First-principles data

* gas-phase ligand exchange MoH2Cp2 + Al(CH3)3 → MoH2(CH3)Cp + Al(CH3)2Cp: r2SCAN-D4 on a saddle from the learned potential OrbMol-v2 (remark: not checked against measurements; DFT didn't confirm this saddle) transition-state energy without ZPE or thermal corrections vs. the free reactants (singlet route, step 1 of 2) 197.1 kJ/mol
* non-crystalline In–Ga–Zn oxide with [In]:[Ga]:[Zn] = 2:1:1, O atom (bonded to 2 In and 1 Ga; 3.85 Å from the defect) at an O vacancy holding one H (charge -1; as H on metal; the missing O was bonded to 1 In, 1 Ga and 1 Zn; nearest metals In at 2.2 Å, In at 2.6 Å, Ga at 3.3 Å, Zn at 3.6 Å and Ga at 3.8 Å): LAK on r2SCAN geometries (remark: such values missed their lab check; a learned potential made the glass; it may ionize in a larger cell; metals trap two of the electrons, and in HSE06 such forms are almost never as stable as charge +1; includes a lasting rearrangement of the glass) ¹⁷O quadrupolar coupling constant C_Q 4.54 MHz